Simulation summary

Compound; Symmetry; System; Method; Remark; Result
(101)-oriented alpha-cristobalite SiO2 with 4.9 Q3 Si-OH surface sites per nm²; -; gain peak (mostly the O-H stretch of OH bonded to Hf and Si) in the infrared difference spectrum (after less before, reacting groups only, field normal to the surface, 20 cm-1 line width) of the step Hf-O-H* + SiCl4 → Hf-O-SiCl3* + HCl (earlier: HfCl4 binds at O-H and loses Cl as HCl, then H2O replaces the grafted group's Cl with OH, releasing HCl (three times)), 1.6 nm² surface cell; r2SCAN+rVV10; "not checked against measurements; the product may have lower forms"; infrared intensity per cell of a single line as high as the gain peak 6.0 km/mol
IrYSi; Pnma; r2SCAN-relaxed structure, b < a < c; r2SCAN + Boltzmann transport with a constant mean free path; not checked against measurements; "three-axis-averaged transverse orbital Δρ/ρ(0) at Bℓ = 100 T nm (ℓ the mean free path) 0.44 %; three-axis-averaged transverse orbital Δρ/ρ(0) at Bℓ = 1000 T nm (ℓ the mean free path) 24 %; orbital Δρ/ρ (B ∥ I, three-axis average, Bℓ = 100 T nm) 0.22 %; orbital Δρ/ρ (B ∥ I, three-axis average, Bℓ = 1000 T nm) 10 %"
SiCl4/Ru(0001); -; -; r2SCAN+rVV10//rev-vdW-DF2; the same calculation in rev-vdW-DF2 missed its lab check; "ΔE_ads (negative for stable adsorption) -0.85 eV; formation energy relative to HCl(g), SiH4(g) and H2(g) -4.18 eV"
amorphous Si3N4 with 4.3 NH2 and 4.3 NH per nm²; -; reaction N-H* + SiH2I2 → N-SiH2I* + HI, 1.16 nm² cell, gas at 10 Pa; transition-state theory on r2SCAN+rVV10; "this method missed its lab check on sticking probabilities; its edge-sharing tetrahedra may be unusually reactive; one patch of a glass that a learned potential made; the slab has a lower form"; log10 γ (γ = reaction probability per collision) at 250 °C -1.6
hydroxyl-terminated monoclinic HfO2(-111) with 2.3 terminal and 2.3 bridged OH per nm²; -; "band of the Hf-O stretch of OH bonded to Hf (mixed with the torsion of OH bonded to Hf; 3 modes per cell), 1.3 nm² surface cell"; rev-vdW-DF2; not checked against measurements; infrared intensity I⊥ (per cell, field perpendicular to the surface plane) 78 km/mol
amorphous InGaZnO4 (cooled at 270 K/ps); -; "In atom (neighbours O at 2.00, 2.10, 2.12, 2.18 and 2.22 Å; nearest metal Ga at 3.06 Å; 2.76 Å from the defect) at interstitial H (charge +1; as a hydroxyl; nearest metals Zn at 2.5 Å, In at 2.8 Å, In at 2.8 Å, Ga at 3.0 Å and In at 3.1 Å)"; LAK ΔSCF on r2SCAN geometries; "not checked against measurements; a learned potential made the glass; without the cell's charged background, about 0.2 eV higher per unit of positive charge"; In 3d core-level shift (CLS) from the mean In binding energy in the pristine film 0.26 eV
GaSe-type AlTe monolayer on a polar α-In2Se3 monolayer; -; 1×1 on 1×1 cells, the polar layer strained to fit, as the polar layer's dipole switches from away from GaSe-type AlTe to toward it; r2SCAN+rVV10; not checked against measurements; "ΔE per unit area 1.26 meV/Å²; change in electrostatic potential difference (top vacuum minus bottom vacuum) 2.440 V; change in the mean electrostatic potential at GaSe-type AlTe's atoms relative to the polar layer's 1.138 V"
NiAl(110) slab, Al/Ni-terminated, with adsorbed atomic I; -; -; RPBE//rev-vdW-DF2; the same calculation in rev-vdW-DF2 missed its lab check on binding energies; "harmonic ΔG_ads at 200 °C, 10 Pa -1.16 eV; harmonic ΔG_ads at 300 °C, 10 Pa -0.95 eV; harmonic ΔG_ads at 400 °C, 10 Pa -0.75 eV"
Cu at the Ru/TiN coincidence phase boundary, (0001) plane of Ru against the N-terminated (111) plane of TiN; -; substituting for Ru 0.8 Å from the interface plane, one solute atom per 1.01 nm², matched at 16:13 surface cells, rotated by 13.9°, TiN strained by 0.3% and 0.3%; r²SCAN; "not checked against measurements; an idealized interface, with no sites tried inside the TiN"; energy of the segregated solute minus that of the solute on a substitutional site in bulk Ru -0.79 eV
Si(110), with one H on each top Si atom, after replacing 2.4 H per nm² by F; -; 1.25 nm² cell; r2SCAN+rVV10; -; number of back bonds broken in the simulation cell 0.0
Y,F-codoped polar orthorhombic ZrO2 (Pca2₁) with Y on 3.12% of cation sites and F on 1.56% of anion sites; -; 0 GPa, one Zr31YO63F quasirandom supercell, lowest of the unconstrained ferroelectric switching paths found, 32 formula units; r2SCAN+rVV10; -; "VTS per cation 34.15 Å3; calculated bandgap (at the transition state) 4.7 eV"
splitting of surface-bound BC into surface-bound B and C atoms on (111)-oriented rhodium; -; -; rev-vdW-DF2; this method missed its lab check; intrinsic activation energy of the surface step, from the adsorbed reactant 0.83 eV
CaF2; Fm-3m; interstitial H next to interstitial H, in its lowest form at each charge; HSE; "the pair may not be bound; not checked against measurements"; (2+/0) thermodynamic transition level above the valence band edge 4.01 eV
gaseous Ge(OH)(dmap)⁺; -; doublet, cation of: (1-dimethylamino-2-propoxo)(hydroxo)germanium; ωB97X-D3(BJ); -; "Hirshfeld charge of the germanium atom 0.59 e; Hirshfeld charge of the hydroxo ligand -0.07 e; Hirshfeld charge on the 1-dimethylamino-2-propoxo ligand 0.48 e; Hirshfeld spin density on Ge 0.61; sum of Hirshfeld spin populations on O and H of the hydroxo ligand 0.16; Hirshfeld spin population on the 1-dimethylamino-2-propoxo ligand 0.23"
reaction MoH2(EtCp)2* + O* → MoH2(cyclo[C(CHCH3)CHCHCHCH])(EtCp)* + OH* on Mo(110); -; -; r2SCAN+rVV10//rev-vdW-DF2; the same calculation in rev-vdW-DF2 missed its lab check; E_act vs. separately adsorbed reactants 1.40 eV
Mo_Ru in a-Ru80P20; -; averaged over sites; r²SCAN; "not checked against measurements; a learned potential made the glass; sites were chosen for an easy hop of the host's atom"; "binding energy of the solute–V_Ru pair at neighbouring sites (positive = bound) 0.08 eV; migration energy for exchange with a neighbouring Ru vacancy 0.68 eV"